First-principles data

Q: What does PET-OMat-S+D3(BJ) (machine-learned potential) give for HfGeSi4N8 (Pm) (remark: doubtful: the cell and its end members may not have kept one structure)?
A: The mixing energy relative to GeSi2N4 and HfSi2N4 in the Pm structure is 23.61 meV atom⁻¹.